| compound | case | method | result |
|---|---|---|---|
| clean Si(001)-(2×1) with one top-layer Ge neighbour that is not bonded to the reaction site, at the nearest like site | reaction AsH3(g) → AsH2* + H* (dissociative adsorption) at the two atoms of one dimer (bare Si and bare Si), 2.36 nm² simulation cell | r2SCAN+rVV10 | zero-point energy correction to the activation energy from the adsorbed state -0.08 eV; ZPE correction to the transition state energy, referenced to the separated reactants -0.01 eV; ZPE shift of the initial-state adsorption energy (before reaction) 0.07 eV; ZPE(product) − ZPE(separated reactants) 0.07 eV |
| H-terminated Si(110) (except at the reaction site) | reaction SiH2Br2(g) → SiH2Br* + Br* (dissociative adsorption) at two bonded surface atoms (bare Si and bare Si), computational cell spanning 1.25 nm^2 | r2SCAN+rVV10 | zero-point energy correction to the activation barrier from the adsorbed state -0.01 eV; ZPE correction to the TS energy (relative to separated reactants) 0.01 eV; ZPE(adsorbed pre-reaction complex) − ZPE(separated reactants) 0.01 eV; zero-point correction to the reaction energy (from the separated reactants to the product) 0.04 eV |
| SiO₂(101) surface (α-cristobalite) bearing 4.9 OH/nm² as single silanols | reaction O-ZrCl3* + H2O → O-ZrCl2(OH)* + HCl (co-reactant's ligand exchange; following O-H* + ZrCl4 → O-ZrCl3* + HCl; the grafted Zr is bonded to one O and one OH of the surface), 1.63 nm² simulation cell | r2SCAN+rVV10 | zero-point energy correction to the activation energy from the adsorbed state -0.14 eV; ZPE correction to the transition state energy, referenced to the separated reactants -0.04 eV; ZPE shift of the initial-state adsorption energy (before reaction) 0.11 eV; zero-point vibrational energy (ZPVE) correction to the reaction energy between separated reactants and separated products -0.08 eV |